DFT results

* SiCl3OH adsorbed on CsCl-type RuSi(110) with Ru/Si termination: detailed balance with unit sticking on optB88-vdW//rev-vdW-DF2 (remark: the same calculation in rev-vdW-DF2 missed its lab check on binding energies) log10 k_des (s⁻¹) at 200 °C 11.3, log10 k_des (s⁻¹) at 300 °C 12.2, log10 k_des (s⁻¹) at 400 °C 12.9
* C2H4 on Co/Si-terminated CoSi2(110): r2SCAN+rVV10//rev-vdW-DF2 (remark: the same calculation in rev-vdW-DF2 missed its lab check on binding energies) adsorption free energy in the harmonic approximation at 200 °C and 10 Pa -0.34 eV, adsorption free energy in the harmonic approximation at 300 °C and 10 Pa -0.08 eV, adsorption free energy in the harmonic approximation at 400 °C and 10 Pa 0.18 eV